* As5 Ga8 P3 (P2): MACE-MPA-0+D3(BJ) (machine-learned potential) atomic volume 21.8 Å³/atom